Simulation summary

With r²SCAN+U, we obtain for MoBiCsO6 (space group Pnma) a formation enthalpy of -1.67 eV per atom.
With r²SCAN+rVV10, we obtain for the (131) facet of InSc2O (space group Cmcm) an electron work function of 3.94 eV.
Calculations on PdDySb (space group F-43m) with r²SCANh yield a cell volume per atom of 23.4 Å3/atom.
Calculations on the (103) facet of Cu2BiAsS4 (space group Pmn21) with r²SCAN+D4 yield a surface energy per unit area of 0.42 J m-2.
Calculations on Ruddlesden-Popper FeSr2O4 with r2SCAN yield a formation enthalpy of -2.53 eV per atom.
With derived from HSE06, and from the study of self-trapping (r²SCAN, with the carrier's self-interaction removed), with any spin-orbit correction, we obtain for V2Li4O7 (space group P212121) a calculated energy gap, corrected for any spin-orbit coupling, minus the depth of the self-trapped electron state below the CBM of 2.99 eV.
With r2SCAN, we obtain for ZnSc4Ga2GeS12 (space group P21) a modulus of rigidity of 20 GPa and an elastic modulus (E) of 52 GPa.
With r2SCAN, we obtain for the (001) surface of Ti2BN (space group Pmmm) a surface energy per unit area of 1.66 J m-2.
With HSE06, we obtain for AlZn5Cu12LaGe5Se24 (space group C2) a mass per unit volume of 5.36 g/cm^3 and a formation energy with respect to competing phases of 57 meV/atom.
Calculations on SnHgCu2Se3S (space group Cm) with r2SCAN yield a cell volume per atom of 23.8 Å3/atom.
Calculations on a H_i center in GaZn4Ir8Si3 (space group Pm-3m) with r2SCAN yield an interstitial hydrogen binding energy of -1.45 eV, a lattice volume expansion due to a single hydrogen interstitial of 4.8 Å^3 and a H-induced change in net cell magnetic moment (one atom added) of 0.00 Bohr magnetons.
Calculations on Zr10Hf5YLiO30 (space group P1) with r2SCAN yield a calculated band gap of 0.80 eV.